Calculated properties

Calculations on a Hf atom (in C9H17HfN2; bonded to 2 N and 5 C, and to 3 O of the surface) of the adsorbed product of the step HfCp(NMe2)3 → Hf(C5H5)(NMe2)2* + NMe2* on clean (-111)-oriented monoclinic HfO2 surface (0.76 nm⁻² coverage) with PBEsol ΔSCF on r²SCAN+rVV10 geometries (remark: not checked against measurements; the product may have lower forms; less sure for a transition metal in a compound) yield a core-level Hf 4f7/2 binding-energy shift (relative to Hf bonded to 3 N and 5 C in gaseous HfCp(NMe2)3) of 1.19 eV.